First-principles data

Within HSE06, BaGaAlSe4 (I-4) is found to have a theoretical band gap of 3.70 eV.

tetragonal Na2Pd (No. 129) was studied in PBE, where its volume equals 24.3 Å³ per atom.

monoclinic NaLi2VO4 (No. 7) was studied in r²SCAN, where its net moment equals 0.00 μB per atom.

hexagonal SrAlSi (No. 187) was studied in r²SCAN, where its volume equals 24.9 Å³ per atom.

orthorhombic Rb2PtAs2 (No. 62) was studied in r²SCAN, where its volume equals 32.6 Å³ per atom.

rhombohedral CdVF6 (No. 148) was studied in r²SCAN, where its volume equals 13.7 Å³ per atom.

Within r2SCAN+rVV10, rhombohedral silver bismuth diselenide (No. 166) is found to have a shear modulus of 20 GPa and a Young's modulus of 54 GPa.

Within r2SCAN+rVV10, FeNiPt2 (P4/mmm) is found to have a largest atomic moment of 3.47 μB, a magnetisation of 1.12 T, a size of the spin polarisation at Fermi level of 51 % and a lead of parallel spins over the best other order of 33 meV per magnetic atom.

orthorhombic KAuS (No. 63) was studied in DD-r2SCANH with spin-orbit coupling, where its theoretical band gap equals 3.71 eV.

orthorhombic BaTe2O7 (No. 74) was studied in PBE, where its density equals 5.52 g/cm³, its energy above competing phases equals 65 meV/atom and its cohesive energy equals 4.16 eV/atom.

Within r²SCAN, tetragonal CaNiGeH (No. 129) is found to have a size of the swelling with its H of 7.1 %.

Within r2SCAN+rVV10, tetragonal Be4BP (No. 141) is found to have a density of 2.25 g/cm³, a cohesive energy of 4.37 eV/atom and a states at Fermi level of 0.009 per eV per atom.